{"compound": "the reaction Cu(acac)2* → Cu(acac)* + acac* on Al-terminated θ-CuAl2(001) precovered with 21.9 Cu per nm²", "system": "1.83 nm² cell, acac: acetylacetonate", "method": "harmonic transition-state theory on optB88-vdW//rev-vdW-DF2", "remark": "the same calculation in rev-vdW-DF2 missed its lab check on clean surfaces' barriers; the barrier may be far too high, as the path may not begin at the reactant's lowest pose; the surface itself rearranges; counts from the reactant's rearranged layer; the layer is metastable; may be too fast, as any rise to the separated fragments isn't counted", "log10 of the probability of reaction per surface impingement from the gas at 300 °C": 0.0}
{"compound": "reaction MoH2Cp2* → MoHCp2* + H* on Mo(110) precovered with 11.4 NH per nm²", "system": "in-plane cell area 1.75 nm²", "method": "harmonic transition-state theory on optB88-vdW//rev-vdW-DF2", "remark": "the same calculation in rev-vdW-DF2 missed its lab check on clean surfaces' barriers; may be too fast, as any rise to the separated fragments isn't counted", "log10 γ (reaction probability per gas-phase collision with the surface, no blocking by the layer, 300 °C)": -11.9}
{"compound": "*CH3OH → *CH3O + *H on Ir(111) predosed with fluorine to 13.6 atoms nm⁻²", "system": "in-plane cell area 1.03 nm²", "method": "harmonic transition-state theory on rev-vdW-DF2", "remark": "this method missed its lab check on clean surfaces' barriers; any barrier to entering the layer is left out", "log10 γ (reaction probability per gas-phase collision with the surface, no blocking by the layer, 300 °C)": -0.5}
{"compound": "reaction Ru(CH2CHCH2)2(cod)* → Ru(CH2CHCH2)(CH2CCH2)(cod)* + H* on Ru(0001)", "system": "cod: 1,5-cyclooctadiene", "method": "harmonic transition-state theory on RPBE//rev-vdW-DF2", "remark": "it probably has a faster way to split", "log10 of the probability of reaction per surface impingement from the gas at 300 °C": -15.9}
{"compound": "reaction AlH3(N(CH3)3)* → AlH3* + N(CH3)3* on Al/Sc-terminated Al3Sc(111) precovered with 10.3 Sc per nm²", "system": "in-plane cell area 1.16 nm²", "method": "harmonic transition-state theory on RPBE//rev-vdW-DF2", "remark": "may be too fast, as any rise to the separated fragments isn't counted; further bonds break past the saddle", "log10 of the probability of reaction per surface impingement from the gas at 300 °C": 0.0}
{"compound": "elementary step Rh(CH2CHCH2)3* → Rh(CH2CHCH2)2* + CH2CHCH2* over Rh(111) in the presence of 3.8 preadsorbed NH species per nm²", "system": "in-plane cell area 1.57 nm²", "method": "harmonic transition-state theory on RPBE//rev-vdW-DF2", "remark": "any barrier to entering the layer is left out; only an estimate, as no saddle converged; may be too fast, as any rise to the separated fragments isn't counted", "log10 γ (reaction probability per gas-phase collision with the surface, no blocking by the layer, 300 °C)": -14.7}
{"compound": "dissociation of adsorbed TiBr4 into TiBr3* and Br* on Al-terminated Al3Ti(110)", "method": "harmonic transition-state theory on r²SCAN+rVV10//rev-vdW-DF2", "remark": "the same calculation in rev-vdW-DF2 missed its lab check on barriers; may include the slab's own magnetism; no saddle was found on the path", "log10 of the probability of reaction per surface impingement from the gas at 300 °C": 0.0}
{"compound": "reaction Mo(N(CH3)2)4* → Mo(CH3NCH2)(N(CH3)2)3* + H* on Si-terminated tetragonal MoSi2(112) precovered with 15.7 Si per nm²", "system": "in-plane cell area 1.65 nm²", "method": "harmonic transition-state theory on RPBE//rev-vdW-DF2", "remark": "the barrier may be too high, as the path starts above the reactants' lowest state; the layer rearranges into a lower form than its reference; the search may have missed a lower arrangement of the layer; the layer is metastable; may be too fast, as any rise to the separated fragments isn't counted", "log10 of the probability of reaction per surface impingement from the gas at 300 °C": -17.3}
{"compound": "reaction NiCp2* → Ni(Cp)* + (Cp)* on Ni/Si-terminated NiSi(111) precovered with 1.9 (Cp) per nm²", "system": "in-plane cell area 1.54 nm²", "method": "harmonic transition-state theory on rev-vdW-DF2", "remark": "this method missed its lab check on clean surfaces' barriers; any barrier to entering the layer is left out; DFT didn't follow the whole path; may be too fast, as any rise to the separated fragments isn't counted", "log10 γ (reaction probability per gas-phase collision with the surface, no blocking by the layer, 300 °C)": -4.6}
{"compound": "decomposition of adsorbed TiBr4 to adsorbed TiBr3 and adsorbed Br on silicon-terminated C54 TiSi2(111) with 17.6 preadsorbed titanium atoms per square nanometer", "system": "in-plane cell area 1.36 nm²", "method": "harmonic transition-state theory on optB88-vdW//rev-vdW-DF2", "remark": "the same calculation in rev-vdW-DF2 missed its lab check on clean surfaces' barriers; may be too fast, as any rise to the separated fragments isn't counted", "log10 of the probability of reaction per surface impingement from the gas at 300 °C": 0.0}
{"compound": "elementary step AlHF2* → AlHF* + F* at the Al/Ir-terminated (110) surface of IrAl", "method": "harmonic transition-state theory on rev-vdW-DF2", "remark": "this method missed its lab check on barriers; the saddle has no imaginary mode on a rigid slab", "log10 of the probability of reaction per surface impingement from the gas at 300 °C": 0.0}
{"compound": "reaction Ni(iPr-amd)2* → Ni(CH3CH(CH2)NC(CH3)NCH(CH3)CH3)(iPr-amd)* + H* on Al/Ni-terminated NiAl(110) precovered with 2.4 CH3 per nm²", "system": "1.64 nm² cell, iPr-amd: N,N'-diisopropylacetamidinate", "method": "harmonic transition-state theory on rev-vdW-DF2", "remark": "this method missed its lab check on clean surfaces' barriers; any barrier to entering the layer is left out; may be too fast, as any rise to the separated fragments isn't counted", "log10 γ (reaction probability per gas-phase collision with the surface, no blocking by the layer, 300 °C)": -4.9}